Computed values

Calculations on orthorhombic Mg₂Cd₂ZnTe₅ (No. 44) with revTPSS (remark: doubtful: it includes the strain energy of another functional's geometry) yield a formation energy of -0.6 eV atom⁻¹.

Calculations on A15 Nb₃Bi with PBEsol+DMFT yield a highest long-lived on-site d-electron moment in the paramagnetic (PM) phase of 0.059 μB, a largest instantaneous d-shell magnetic moment of 1.744 μB and a quasiparticle mass renormalization of 1.114.

With optB88-vdW, we obtain for rhombohedral Cu₂HfBr₆ (No. 148) a formation energy of -1.2 eV atom⁻¹.

With GGA-PBEsol, we obtain for hexagonal TaRhNi (No. 194) an intrinsic resistivity at 300 K of 24 μΩ-cm.

With r²SCAN, we obtain for Sc2RuNi (P4/mmm) (at 10 GPa) a ΔV/V of -6.401 %.

Calculations on tetragonal Nb₃Si₂ (No. 127) with r²SCAN yield a formation energy of -0.7 eV atom⁻¹.

Calculations on tetragonal Mg₂Ir₂P (No. 127) with r²SCAN yield an average volume per atom of 16 Å³ per atom.

Calculations on Ba5Se4Te (I4/m) (on the lattice of Sr5Se4Te) with HSE yield a computed VBM–CBM gap of 2.2 eV.